First-principles data

GGA-PBEsol predicts that the (10-10) surface of EuIn2Bi2 (P-3m1) (13.9 Å film) has a γ_surf of 0.55 J/m^2.

SevenNet-l3i5 (machine-learned potential) predicts that the (0001) Li2MnO2 surface (P-3m1) (20.9 Å film) has a γ_surf of 0.48 J/m^2.

MACE-MPA-0 (machine-learned potential) gives the (0001) surface of CoNi3 (P63/mmc) (4.0 Å film) a γ_surf of 1.87 J/m^2.

MACE-MPA-0+D3(BJ) (machine-learned potential) gives the (110) cubic aluminum antimonide surface (13.1 Å film) a γ_surf of 0.74 J/m^2.

GGA-PBE predicts that the (110) ZrPtSi surface (F-43m) (4.3 Å film) (remark: doubtful: it includes the strain energy of another functional's geometry) has a γ_surf of 1.88 J/m^2.

r²SCAN gives the (100) PdAu surface (P4/nmm) (5.7 Å film) (remark: doubtful: it includes the strain energy of another functional's geometry) a γ_surf of 1.37 J/m^2.

GGA-PBEsol gives the (100) PtNiGeSi surface (Pmn21) (10.7 Å film) a γ_surf of 1.71 J/m^2.

MACE-MPA-0+D3(BJ) (machine-learned potential) gives the (010) surface of Ca3MnO4 (C2/m) (8.3 Å film) a γ_surf of 1.75 J/m^2.

SevenNet-l3i5 (machine-learned potential) gives the (0001) surface of hexagonal Na3Bi (P63/mmc) (14.4 Å film) a γ_surf of 0.20 J/m^2.

GGA-PBE gives the (10-10) ordered KCl0.5Br0.5 surface (R-3m) (7.6 Å film) (remark: doubtful: it includes the strain energy of another functional's geometry) a γ_surf of 0.30 J/m^2.

MACE-MPA-0 (machine-learned potential) gives the (010) HfCoNiSi2 surface (C2/m) (5.5 Å film) a γ_surf of 2.22 J/m^2.

GGA-PBE predicts that the (10-10) WZ gallium(III) arsenide surface (6.9 Å film) (remark: doubtful: it includes the strain energy of another functional's geometry) has a γ_surf of 0.46 J/m^2. In the lab, GaAs (F-43m) shows a surface energy of 0.87 J/m² ((110) face, fracture energy, fracture experiments).